DFT results

r2SCAN+rVV10 predicts that Lu2In3P5 [No. 166] has a formation energy from the elements of -0.7 eV per atom. r2SCANh predicts that hexagonal BaZrSe3 [P63/mmc] has a computed VBM–CBM gap of 0.2 eV.